P6222 NbGe2(0001)/Fddd RuGa2(001) interface, lattice match 2 | r2SCAN+rVV10 (remark: this method failed a lab check: work of separation) | work of separation W_sep 3.85 J/m2
Pna21 ZnSiN2(010) covered by I4/mmm TiAl3(112) | r2SCAN+rVV10 with HSE06 band edges (remark: this method failed a lab check: a barrier's change between two metals on one substrate) | electron Schottky barrier 1.94 eV | hole Schottky barrier 2.94 eV
P21/m Ir4Si5(001) on P-6m2 NbN(10-10) | r2SCAN+rVV10 | work of separation W_sep 2.58 J/m2 | closest atomic contact across the interface 1.72 Å | CPD -1.26 eV
Cmcm ZrSi2(021) on Fddd Sc2S3(001), fit 2 | r2SCAN+rVV10 | closest atomic contact across the interface 2.25 Å | interface dipole Δ 0.594 eV
Pm-3m RbAu(110) covered by Fm-3m NbN(100) | r2SCAN+rVV10 with HSE06 band edges (remark: this method failed a lab check: a barrier's change between two metals on one substrate) | electron Schottky barrier -0.101 eV | hole Schottky barrier 0.281 eV
Li2Pd5P3 (Cmc21) | r²SCAN | E_form -0.53 eV/atom
I-42m Cu2CdSnTe4(001) covered by Fm-3m YP(100) | r2SCAN+rVV10 with HSE06 band edges (remark: this method failed a lab check: a barrier's change between two metals on one substrate) | electron Schottky barrier 0.117 eV | hole Schottky barrier 0.395 eV
Rh(111) on NaTaO3(001) | r2SCAN+rVV10 with HSE06 band edges | electron Schottky barrier 0.733 eV
P63/mmc C(0001)/F-43m ZnS(110) interface | r2SCAN+rVV10 (remark: this method failed a lab check: work of separation) | work of separation W_sep 0.251 J/m2
monolayer PbBi2Te4 stacked on monolayer WSe2 | r2SCAN+rVV10 with HSE06 band edges | conduction band discontinuity ΔEc (positive if higher in PbBi2Te4) -1.43 eV
CdSe/Cd0.3125Mg0.6875S0.8125Se0.0625Te0.125 on InP(001) | HSE06 with spin–orbit coupling | conduction band discontinuity ΔEc (positive if higher in Cd0.3125Mg0.6875S0.8125Se0.0625Te0.125) 0.924 eV | valence band discontinuity ΔEv (positive if higher in CdSe) 0.513 eV | computed band gap of CdSe 1.30 eV | computed band gap of Cd0.3125Mg0.6875S0.8125Se0.0625Te0.125 2.74 eV
I-42d CuAlTe2(001) on I41/amd HfSiO4(110) | r2SCAN+rVV10 | work of separation W_sep 0.123 J/m2 | closest atomic contact across the interface 3.31 Å | interface dipole Δ -0.0341 eV
Fm-3m SrS(100) covered by Fm-3m Au(111) | r2SCAN+rVV10 with HSE06 band edges (remark: this method failed a lab check: a barrier's change between two metals on one substrate) | electron Schottky barrier 1.39 eV | hole Schottky barrier 2.02 eV
Ge/In0.0625Al0.9375As0.1875P0.8125 interface (substrate: GaAs(110)) | HSE06 with spin–orbit coupling | valence band discontinuity ΔEv (positive if higher in Ge) 1.45 eV | computed band gap of Ge 0.711 eV | computed band gap of In0.0625Al0.9375As0.1875P0.8125 2.02 eV
Im-3m V(100)/P4/nmm BaZrN2(001) interface | r2SCAN+rVV10 (remark: this method failed a lab check: work of separation) | work of separation W_sep 1.75 J/m2
Fm-3m Yb(111)/Pnma YF3(101) interface | r2SCAN+rVV10 | closest atomic contact across the interface 2.35 Å | interface dipole Δ 0.167 eV